{"compound": "tetragonal NiFe2W", "space_group": "P4/mmm", "system": "biaxial ε∥ = +0.8%, (001) plane", "method": "DFT-PBEsol", "mean in-plane stress, positive in tension [GPa]": 2.520}
{"compound": "CrIr7", "space_group": "Fm-3m", "system": "+3% biaxial strain in the (111) plane, other dimensions held", "method": "DFT (LDA)", "mean in-plane stress, positive in tension [GPa]": 23.38}
{"compound": "tetragonal AlCo2Ta2", "space_group": "P4/mbm", "system": "(001) plane strained biaxially by +3%, remaining dimensions unchanged", "method": "MS-B86bl", "mean in-plane stress, positive in tension [GPa]": 11.67}
{"compound": "Au5Sn", "space_group": "R32", "system": "+3% biaxial strain in the (0001) plane, other dimensions held", "method": "DFT-r2SCAN", "mean in-plane stress, positive in tension [GPa]": 6.649}